Computed values

Ru2ZnSi2 (space group P4/mbm, tetragonal) | r²SCAN | resistivity times mean free path along worst axis 13.5 ×10⁻¹⁶ Ω m²